Ca2BeWN4 in I-4
functional: r2SCAN+rVV10
calculated VBM–CBM gap: 3.10 eV

U5Ni3C in No. 40
functional: r2SCAN meta-GGA
calculated VBM–CBM gap: 0.00 eV

CuV2O6 in P-1
functional: HSE06 hybrid DFT
calculated VBM–CBM gap: 3.32 eV

Cs2TlF5 in No. 12
functional: G0W0 with spin-orbit coupling
calculated VBM–CBM gap: 6.40 eV